Simulation summary

When Na3Sm2SbTe6 in C2/m is calculated with r2SCAN+rVV10, the shortest Sb–Te distance is 3.07 angstrom, the shortest Sm–Te distance is 3.13 angstrom and the shortest Na–Te distance is 3.20 angstrom.
When AlInZr2 in P4/mmm, #123 is calculated with r2SCAN, the elastic constant C11 is 179 GPa, the elastic constant C12 is 63.3 GPa, the elastic constant C13 is 69.8 GPa, the elastic constant C33 is 171 GPa, the elastic constant C44 is 84.4 GPa and the elastic constant C66 is 28.1 GPa.
When Sr2Pd3Ga9 in C2/c is calculated with r2SCAN, the resistivity–mean free path product along the worst axis is 43.1 ×10⁻¹⁶ Ω m².
When Sc4SiSe2S in P2/m, #10 is calculated with r2SCAN, the mean imaginary dielectric constant ε₂ due to interband transitions at wavelengths of 800 to 2500 nm is 8.2.
We ran r2SCAN on AgCa in Pm-3m, #221 and found that its interband contribution to ε2 at 0.5 eV is 1.0, its interband contribution to ε2 at 0.75 eV is 1.7, its interband contribution to ε2 at 1 eV is 2.9, its interband contribution to ε2 at 1.25 eV is 4.6, its interband contribution to ε2 at 1.5 eV is 6.8 and its interband contribution to ε2 at 2 eV is 7.5.
We ran r2SCAN on Pd2Rh2Sr3As4 in P-3m1, #164 and found that its Sr 4d PDOS at EF (states/eV/Sr atom) is 0.17, its Rh 4d PDOS at EF (states/eV/Rh atom) is 0.89, its Pd 4d PDOS at EF (states/eV/Pd atom) is 0.25, its As 4s PDOS at EF (states/eV/As atom) is 0.030 and its As 4p PDOS at EF (states/eV/As atom) is 0.41.
When In9HfLa2 in P4/mmm, #123 is calculated with r2SCAN (remark: metallic, and in good metals electrons carry most of the heat), the B/G is 2.10, the compressional wave velocity is 3.52 km s⁻¹, the transverse wave speed cT is 1.90 km s⁻¹, the Debye velocity is 2.12 km s⁻¹, the Debye temp. is 215 K and the minimum lattice thermal conductivity κ_min is 0.47 W m⁻¹ K⁻¹.
We ran r2SCAN+rVV10 on NaFr2AsBr6 in Fm-3m, #225 and found that its m*_DOS (electrons) is 1.1 m₀, its Nc at 300 K is 2.9e+19 per cm³, its energy of the next conduction band above the lowest one is 1.05 eV, its effective hole mass is 2.2 m₀, its hole density-of-states effective mass is 7.1 m₀ and its effective density of states at the valence band edge at 300 K is 4.7e+20 per cm³.